First-principles data

MACE-MPA-0 (machine-learned potential) run on Cu₂Bi₂SnO₄SeS [Cmcm] finished: formation energy from the elements = -0.93 eV per atom
DFT (LDA) run on TiMoGe₄ [F222] finished: average DOS within approximately ±0.2 eV of the Fermi level = 0.478 states/eV per atom